{"formula": "Bi at the Σ7 (321)[-111] symmetric tilt grain boundary in fcc Au", "case": "one solute atom per 0.95 nm²", "xc": "RPBE", "remark": "the same calculation in r2SCAN missed its lab check", "ΔE_seg for the most stable segregation site, bulk Au substitutional reference (negative = attractive) [eV]": -0.49}